Calculations on interstitial Cd in wurtzite CdS (P63mc) with DD-RSH-CAM (remark: further charges may be stable) yield a no-phonon line energy for hole trapping by the defect in charge state +1 of 2.38 eV, a reorganisation energy λ for hole capture by a centre of charge +1 of 0.58 eV, an average phonon energy for hole capture in charge state +1 of 27 meV, a S (Huang–Rhys, lower bound) for h⁺ capture at q = +1 of 21.8, a classical activation energy for non-radiative capture of a hole by the defect with charge +1 of 1.39 eV and an emission maximum assuming radiative hole capture by a center of charge +1 of 1.80 eV.

Calculations on Ba<sub>4</sub>TiRu<sub>3</sub>O<sub>12</sub>(01-12) (R-3m, No. 166) (BaO-terminated, with BaO beneath, from the bulk band edges) with DFT (r2SCAN) yield a CBM depth below vacuum of 1.98 eV.

With r2SCAN with HSE06 band edges, we obtain for Mg on La's site in Ba2LaAg5S6 (C2/m) (remark: further charges may be stable) a charge-state transition level (+/-) referenced to the VBM of 0.13 eV and a charge-state transition level (+/-) under the CBM of 2.12 eV.

Calculations on a thulium-for-tellurium substitution in Zn<sub>2</sub>MoO<sub>4</sub>(TeO<sub>3</sub>) (P2<sub>1</sub>, No. 4) with hybrid DFT (HSE06) (remark: 4f levels left out) yield a charge-state transition level (3+/2+) referenced to the VBM of 0.83 eV, a charge-state transition level (3+/2+) under the CBM of 3.97 eV, a charge-state transition level (2+/+) referenced to the VBM of 1.45 eV, a charge-state transition level (2+/+) under the CBM of 3.35 eV, a charge-state transition level (+/-) referenced to the VBM of 2.19 eV and a charge-state transition level (+/-) under the CBM of 2.61 eV.

Calculations on BiInS (C2/m, No. 12) with r2SCAN+rVV10 yield an energy above the hull (EAH) of 50 meV/atom, an E<sub>coh</sub> of 3.18 eV atom⁻¹, a calculated density of 6.59 g/cm³ and a formation energy E<sub>f</sub> calculated with spin–orbit coupling (SOC) of -0.410 eV atom⁻¹.

Calculations on pyrite-type manganese ditelluride(210) (terminated by half a plane of Mn, with Te beneath) with r2SCAN+rVV10 yield a workfunction of 5.28 eV.

Calculations on TaAgAu(001) (P4/nmm, No. 129) (Ag-terminated, with Au beneath) with DFT (r2SCAN) yield a displacement of surface silver atoms away from the middle of the slab of -0.04 Å.

With DFT (r2SCAN), we obtain for a dilute Rh solute in WC-type MoN (P-6m2) (remark: it replaces Mo; with a chemical potential of 0.0 eV for the replaced atom) a ΔH<sub>sol</sub> (elemental solute reference) of 1.35 eV.

Calculations on a neutral silicon vacancy in Fe3C-type Pt<sub>3</sub>Si (in the silicon-rich limit) with DFT (r2SCAN) yield an unrelaxed E<sub>form</sub> of 2.82 eV and a change in total magnetic moment of 0.0 μ_B.

Calculations on a selenium-on-zinc antisite in ordered Mg<sub>0.5</sub>Zn<sub>0.5</sub>Se (Pmn2<sub>1</sub>, No. 31) with r2SCAN+rVV10 with HSE06 band edges yield a charge-state transition level (2+/+) referenced to the VBM of 0.27 eV, a charge-state transition level (2+/+) under the CBM of 2.74 eV, a charge-state transition level (+/0) referenced to the VBM of 0.69 eV, a charge-state transition level (+/0) under the CBM of 2.32 eV, a charge-state transition level (0/-) referenced to the VBM of 1.89 eV and a charge-state transition level (0/-) under the CBM of 1.12 eV.

With r2SCAN+rVV10, we obtain for the (100) surface of Ba4InP4 (P42/nmc) (ending in Ba (out of BaP) over P (out of BaP) and Ba2InP2) a workfunction of 3.21 eV.

Calculations on Ca<sub>3</sub>Bi<sub>2</sub>O(010) (Cmcm, No. 63) (Ca-terminated, with Bi beneath) with r2SCAN+rVV10 yield a workfunction of 2.84 eV.

With DFT (r2SCAN), we obtain for Heusler ScPd<sub>2</sub>Ga(111) (Pd-terminated, with Ga beneath) a workfunction of 4.31 eV.

Calculations on wurtzite mercury(II) selenide(21-30) (P6<sub>3</sub>mc, No. 186) (HgSe-terminated, with HgSe beneath) with r2SCAN+rVV10 yield a displacement of surface mercury atoms away from the middle of the slab of -0.61 Å and a displacement of surface selenium atoms away from the middle of the slab of 0.13 Å.

Calculations on the (0001) surface of Y10Ge3Sb3 (P-62m) (ending in half a plane of Y over Y3Ge3) with DFT (r2SCAN) yield a workfunction of 2.47 eV.

Calculations on the (001) surface of HfGe2 (Cmcm) (ending in half a plane of HfGe2 over HfGe2) with DFT (r2SCAN) yield a displacement of surface hafnium atoms away from the middle of the slab of -0.23 Å.